Ta₂O₅ (amorphous), reaction Ta-O + H2O → Ta-OH + H-O of one molecule with one Ta-O bond, one bond selected for low ETS, r = 2.06 Å, CN(attacked Ta) = 5 O, CN(leaving O) = 2 Ta, θ(Ta–O–Ta) = 139° by r²SCAN on r²SCAN+rVV10 geometries (remark: barely checked against measurements; a learned potential made the glass; other bonds change too; probably about 0.2 eV too low, to judge by coupled cluster on molecules; the search is unsure in glasses with a metal; includes the molecule's move from another atom, where it may react more easily; the attacked bond doesn't fully break) → E_act with respect to the molecule's most favorable state next to the bond 0.37 eV